| Compound | Space group | Functional | Formation energy [eV/atom] |
|---|---|---|---|
| LaMn2TeO6 | P1 | r²SCAN | -2.1 |
| monoclinic CoRb2I4 | P2_1/m, no. 11 | r2SCAN+U | -1.2 |
| monoclinic Cr5Ag4S10 | C2/m, no. 12 | r2SCAN+rVV10 | -0.7 |
| triclinic Hg2OCl | P-1, no. 2 | r2SCAN+D4 | -0.6 |